First-principles data

orthorhombic Sc₃Al₂B₂ in #65 by DFT (r2SCAN) → nearest neighbours (B–B) 1.81 Å, nearest neighbours (Al–B) 2.45 Å, nearest neighbours (Sc–B) 2.49 Å, nearest neighbours (Sc–Al) 2.89 Å
Y2Ag2In in P4/mbm by DFT (r2SCAN) → electrons per atom (filled shells, In 5p) 2.6, band centre from the Fermi level (filled shells, In 5p) -2.00 eV